DFT results

monoclinic BiSbTe3 (C2/m), 2D slab, layer count 2
functional: HSE06
calculated band gap: 0.70 eV

B1 ZnO, neutral H interstitial, 32-atom host supercell, Zn-rich regime
functional: AM05
remark: doubtful: it includes the strain energy of another functional's geometry
formation energy: 1.62 eV

trigonal Si3CGe2(11-20) surface (P3m1), d_slab = 7.3 Å
functional: PBEsol
surface energy: 0.71 J/m2

B27 FeB(001) surface, d_slab = 5.9 Å
functional: LDA
magnetic moment: 0.82 μB/atom

trigonal InAl2As3(11-20) surface (P3m1), d_slab = 8.2 Å
functional: HSE06@PBE
ionization potential: 5.61 eV

CuPt-ordered Ga0.5Al0.5As(11-20) surface, d_slab = 10.2 Å
functional: PBE
calculated smallest direct gap: 1.052 eV

tetragonal ordered Sn0.5Si0.5O2 (I41md)
functional: r2SCAN
hole mass (harmonic mean over directions): 1.412 m_e

TiNiGe2, thin (110)-oriented layer, thickness: approx. 10 Å, indexing: ordered cell, substitution: Pt for outermost Ni
functional: PBE
work function: 4.52 eV